Simulation summary

Pb5C4Ge (space group I-4m2, No. 119), +1% biaxial strain parallel to (001) by OFR2 => DOS near EF (about ±0.2 eV) 0.148 states/eV per atom
Ba6Sr2MgCa3 (space group Imm2, No. 44), uniaxially strained by -0.75% along [100] by r2SCAN => mean atomic volume 52.5 A^3/atom
CuSn2 (space group C2/m) by LDA => DOS near EF (about ±0.2 eV) 0.348 states/eV per atom
RbNaZnO2 (space group C2/c, No. 15), same cell size and shape as KNaZnO2 by r2SCAN (remark: without LO-TO splitting) => highest phonon wavenumber at q = 0 (without LO–TO splitting) 541 cm-1
PbZnTe2 (space group P3m1) by rVV10 => softest optical mode frequency at q = 0 (negative if unstable) 16.41 cm-1
MgCd2ZnTe4 (space group R3m, No. 160) by rVV10+U => electron effective mass 0.08 m₀
YAgAu2 (space group I4/mmm) by BEEF-vdW => mean atomic volume 21.2 A^3/atom
PtGe2 (space group Fm-3m, No. 225) by SCAN => formation energy per atom -0.49 eV/atom
MgBiO3 (space group R-3, No. 148) by HISS => mean atomic volume 13.1 A^3/atom
InAl3AsSb3 (space group Pm, No. 6) by PBEsol => mean atomic volume 28.8 A^3/atom
Mo6Mn4CoPd (space group I4/mmm, No. 139) by PET-OMat-S (machine-learned potential) => shear modulus (VRH average) 73.28 GPa, aggregate Young's modulus Y (VRH) 199.2 GPa, elastic stiffness coefficient c11 287.9 GPa, elastic stiffness coefficient c12 209.3 GPa, elastic stiffness coefficient c13 196.8 GPa, elastic stiffness coefficient c33 351.8 GPa
rutile SnO2 (space group P42/mnm), +2.4% uniaxial strain along [001] by r2SCANh => calculated VBM–CBM gap 2.45 eV; vs observed: SnO2 (P42/mnm): band gap 3.7 eV (n-type)
TlGeP (space group P3m1, No. 156) by PBEsol => mean atomic volume 25.7 A^3/atom
Mg2ScPb (space group P4/mmm, No. 123), same cell size and shape as Mg2ScSn by r2SCAN => softest optical mode frequency at q = 0 (negative if unstable) 128.3 cm-1
PdCu3 (space group P63/mmc) by r2SCAN => ρ(300 K) 3.0 μΩ-cm
NaGaSTe (space group Cc, No. 9) by PBEsol => average distance from the Na site to its 4 nearest neighbors 2.970 angstrom
BaAuGa3 (space group I4mm, No. 107) by r2SCAN => DOS near EF (about ±0.2 eV) 0.395 states/eV per atom, free-carrier plasma energy averaged over all directions 5.402 eV, basal-plane Drude plasma energy ħω_p 5.820 eV, Drude plasma frequency for light polarized along c 4.451 eV, (ρλ)_avg over directions 13.76 10⁻¹⁶ Ω m², basal-plane ρλ 11.56 10⁻¹⁶ Ω m²
InGaZnO4 (space group R3m, No. 160), uniaxially strained by +2% along [0001] by PET-OMAD-S+D3(BJ) (machine-learned potential) => average lattice thermal conductivity at room temperature 18.78 W m⁻¹ K⁻¹, κL perpendicular to c at room temperature 22.91 W m⁻¹ K⁻¹, c-axis lattice thermal conductivity at room temperature 10.51 W m⁻¹ K⁻¹, orientation-averaged phonon thermal conductivity at room temperature for isotopically pure material 19.25 W m⁻¹ K⁻¹
CaV2O4 (space group Fd-3m) by PBEsol => softest optical mode frequency at q = 0 (negative if unstable) -103.7 cm-1
CaCoAlSi2 (space group I-4m2) by r2SCAN => DOS near EF (about ±0.2 eV) 0.514 states/eV per atom
Cd5ZnS4Se2 (space group Pmm2) by LDA => electron effective mass 0.09 m₀
Sc2PdSi2 (space group P4/mbm, No. 127) by MS0 => DOS near EF (about ±0.2 eV) 0.477 states/eV per atom
beta-Co2As2O7 (space group C2/m), at 10 GPa by r2SCAN => net spin moment 0.55 μB per atom
LiClF2 (space group R-3m, No. 166) by PBEsol (remark: without LO-TO splitting) => highest phonon wavenumber at q = 0 (without LO–TO splitting) 489 cm-1